Computed values

Formula & Space group & System & Method & Remark & Result \\
\hline
MgZnSi2O6 & P3m1 & - & PBEsol & - & enthalpy of formation -2.11 eV per atom \\
BaMoSe$_{4}$ & I4$_{1}$/a & - & PBEsol & - & harmonic mean of the directional hole effective masses 0.794 m₀ \\
Ge$_{3}$IrSr & I4mm & under uniaxial strain of +1.5% in the [110] direction, other dimensions fixed & PBEsol & - & density of states N(E) averaged over approximately E$_{F}$ ± 0.2 eV 0.337 states/eV per atom; strain energy E$_{s}$ 1.838 meV atom⁻¹; σ$_{uniaxial}$ (tensile > 0) 2.083 GPa \\
ZrS3 & P21/m & -0.75% uniaxial strain along [001] & PET-OMat-S+D3(BJ) (machine-learned potential) & - & volume 20.0 Å3/atom \\
NaIn3As2Se2 & P-4m2 & - & PBEsol & doubtful: the gap is so narrow that the bands may be inverted & harmonic mean of the directional hole effective masses 0.095 m₀ \\
SiH8 & I-4m2 & at 0.5 GPa & LDA & - & CBM effective mass 0.55 m₀ \\
Mg4Se3S & P-43m & - & GAM & - & ν$_{H}$ 0.308; aggregate compressional wave velocity V$_{P}$ 4.940 km s⁻¹; polycrystalline transverse sound velocity 2.602 km s⁻¹; Debye temperature from elastic constants 291.4 K \\
C2H3P & Cmc21 & - & r2SCAN+D3(BJ) & doubtful: two programs disagree under rVV10 & volume 13.2 Å3/atom \\